Ta2VSnSe8 (space group P3m1) by optB88-vdW => N(E) within ~0.4 eV of EF 0.497 states/eV per atom, spin polarization P close to the Fermi level 33.81 %, largest atomic spin magnetic moment 1.390 μB
WMo2CrC4 (space group Amm2) by SCAN+rVV10 => N(E) within ~0.4 eV of EF 0.245 states/eV per atom
WNb4Se10 (space group R3m, rhombohedral) by GFN1-xTB (tight binding) => N(E) within ~0.4 eV of EF 0.863 states/eV per atom
Ni2MgO4 (space group Cmcm, orthorhombic), in the MgTi2O4 lattice by DFT (PBEsol) => N(E) within ~0.4 eV of EF 0.447 states/eV per atom, spin polarization P close to the Fermi level 19.53 %, largest atomic spin magnetic moment 0.754 μB
GaMo3C2 (space group P63/mmc, hexagonal) by OFR2 => N(E) within ~0.4 eV of EF 0.698 states/eV per atom
HgInPd10Se2 (space group I4/mmm, tetragonal), biaxially strained by -1% in the (001) plane by r2SCAN meta-GGA => N(E) within ~0.4 eV of EF 0.336 states/eV per atom
Sc5Ge3 (space group P63/mcm, hexagonal) by r2SCAN meta-GGA => N(E) within ~0.4 eV of EF 0.575 states/eV per atom
NbMoSe4 (space group R3m) by rev-vdW-DF2 => N(E) within ~0.4 eV of EF 0.407 states/eV per atom
Ni12Zr2Si7 (space group P-3, trigonal) by HSEsol => N(E) within ~0.4 eV of EF 0.360 states/eV per atom
HfSc5N5 (space group C2/m, monoclinic), at a pressure of 9 GPa by DFT (PBEsol) => N(E) within ~0.4 eV of EF 0.268 states/eV per atom
Zr5Sb4 (space group P63/mcm) by rSCAN => N(E) within ~0.4 eV of EF 0.568 states/eV per atom
NbTaN2 (space group Pm, monoclinic), Pm-ordered, unlike-pair fraction 42% by MVS => N(E) within ~0.4 eV of EF 0.108 states/eV per atom
Au5Mn2 (space group C2/m, monoclinic), magnetic ordering: ferromagnetic by DFT (PBEsol) => N(E) within ~0.4 eV of EF 0.373 states/eV per atom, spin polarization P close to the Fermi level -19.42 %, largest atomic spin magnetic moment 3.812 μB
TaSn3S2Se6 (space group P3m1), at 4.5 GPa by r2SCAN+D3(BJ) => N(E) within ~0.4 eV of EF 0.180 states/eV per atom
Y2ScRu9 (space group R-3m), on the lattice of Y2ScFe9 by r2SCAN meta-GGA => N(E) within ~0.4 eV of EF 1.046 states/eV per atom, spin polarization P close to the Fermi level -2.84 %, largest atomic spin magnetic moment 0.618 μB
SnCdCu2Te4 (space group P1, triclinic) by HSE06 hybrid DFT => N(E) within ~0.4 eV of EF 0.166 states/eV per atom
Al2TaTi3N2 (space group P3m1, trigonal) by TM => N(E) within ~0.4 eV of EF 0.420 states/eV per atom
Ga3Fe13 (space group Amm2, orthorhombic), at a pressure of 2.5 GPa by DFT (PBEsol) => N(E) within ~0.4 eV of EF 0.906 states/eV per atom, spin polarization P close to the Fermi level -16.38 %, largest atomic spin magnetic moment 2.329 μB
Cu2Sr2O5 (space group Pbam, orthorhombic), uniaxial [100] strain of +2.4%, laterally clamped by DFT (PBEsol) => N(E) within ~0.4 eV of EF 0.573 states/eV per atom, ΔE vs. the undeformed cell 3.727 meV/atom, tension-positive uniaxial stress 3.940 GPa
PdCo2Fe2Ni2 (space group Pm, monoclinic), Pm-ordered, unlike-pair fraction 42% by DFT (PBEsol) => N(E) within ~0.4 eV of EF 1.250 states/eV per atom, spin polarization P close to the Fermi level -48.83 %, largest atomic spin magnetic moment 2.572 μB, E − E(Pm order, 46% unlike pairs) 4.562 meV/atom
Pt3Fe4Mn (space group Pm, monoclinic), biaxially strained by -1% in the (001) plane by DFT (PBEsol) => N(E) within ~0.4 eV of EF 0.976 states/eV per atom, largest atomic spin magnetic moment 2.803 μB, ΔE vs. the undeformed cell 3.141 meV/atom, average in-plane stress (tensile positive) -4.081 GPa
Al5AgIrY (space group C2/m, monoclinic), uniaxial [010] strain of +2%, laterally clamped by r2SCAN meta-GGA => N(E) within ~0.4 eV of EF 0.316 states/eV per atom, ΔE vs. the undeformed cell 3.871 meV/atom, tension-positive uniaxial stress 3.229 GPa
AlFe14Si (space group Cmmm, orthorhombic) by WC => N(E) within ~0.4 eV of EF 1.003 states/eV per atom, spin polarization P close to the Fermi level 14.16 %, largest atomic spin magnetic moment 2.196 μB
In3Ni2Mn (space group P4/mmm, tetragonal), at a pressure of 6 GPa by r2SCAN meta-GGA => N(E) within ~0.4 eV of EF 0.454 states/eV per atom, largest atomic spin magnetic moment 3.661 μB
Co6SnTeSe (space group I4mm), spins ferromagnetic by DFT (PBEsol) => N(E) within ~0.4 eV of EF 1.292 states/eV per atom, spin polarization P close to the Fermi level -29.34 %
pentaniobium trisilicide (space group I4/mcm, tetragonal), biaxially strained by -3.6% in the (110) plane by r2SCAN meta-GGA => N(E) within ~0.4 eV of EF 0.390 states/eV per atom, ΔE vs. the undeformed cell 58.09 meV/atom, average in-plane stress (tensile positive) -16.96 GPa
PdNi5Te6Se2 (space group R3m), +1% biaxial strain in the (0001) plane by GAM => N(E) within ~0.4 eV of EF 0.646 states/eV per atom
Fe4ZrHf (space group P-3m1, trigonal) by HISS => N(E) within ~0.4 eV of EF 0.291 states/eV per atom, spin polarization P close to the Fermi level 41.29 %, largest atomic spin magnetic moment 3.051 μB
copper chromate (space group Cmcm, orthorhombic), under uniaxial strain of +0.8% in the [100] direction by r2SCAN meta-GGA (remark: doubtful: this method may have relaxed the cell to another structure than the given one) => N(E) within ~0.4 eV of EF 0.294 states/eV per atom
Mo13Nb3 (space group Amm2, orthorhombic), biaxially strained by -2.4% in the (001) plane by r2SCAN meta-GGA => N(E) within ~0.4 eV of EF 0.517 states/eV per atom, ΔE vs. the undeformed cell 24.13 meV/atom, average in-plane stress (tensile positive) -10.99 GPa
CrTa2Ba3O9 (space group P-3m1, trigonal), under uniaxial strain of -2% in the [0001] direction by HSE06 hybrid DFT => N(E) within ~0.4 eV of EF 0.105 states/eV per atom, spin polarization P close to the Fermi level -89.16 %, largest atomic spin magnetic moment 2.443 μB
VSiC2 (space group P3m1, trigonal) by AM05 => N(E) within ~0.4 eV of EF 0.392 states/eV per atom